Calculated properties

lone nickel atom on a free-standing one-layer 1H-WS2 membrane with one missing S atom in the top face, adsorbed state for incidence from below by r2SCAN+rVV10 → atoms-in-molecules (AIM) charge on Ni 0.39 e, Hirshfeld spin population of Ni, N↑ − N↓ 0.00 μB, M_tot 0 μB, shortest Ni-S distance 2.09 angstrom, shortest Ni-W distance 2.50 angstrom
C1 Ta2 (P-3m1, No. 164), Ni(Ta) defect by r2SCAN meta-GGA → partial charge on nickel from Bader analysis 0.03 e, μ(Ni) 0.0 μB, Ω_rel -4.5 Å3, minimum Ni-C distance 2.15 angstrom
clean NiAl(110) surface, surface Ni atom (bonded to H, 6 Al and 4 Ni, and to Ge of the adsorbate; level with the adsorbate-free surface's top heavy atom; one of 2 alike) beside reacted GeH4 (split into GeH3 (on Ni) and H (on Ni)), adsorption density 1.08 nm⁻² by r2SCAN on r2SCAN+rVV10 geometries (remark: other products may be lower) → ground-state Bader charge of Ni -1.30 e, Bader charge of Ni with the core hole (hole charge included) -0.55 e, spread of the Ni 2p3/2 initial-state shifts across like atoms (highest minus lowest) 0.13 eV
single Ni atom on freestanding 1T-HfSe2 monolayer with one Se vacancy in the top Se layer, relaxed adsorption geometry, approach from above by r2SCAN+rVV10 → atoms-in-molecules (AIM) charge on Ni -0.70 e, Hirshfeld spin population of Ni, N↑ − N↓ 0.00 μB, M_tot 0 μB, shortest Ni-Hf distance 2.56 angstrom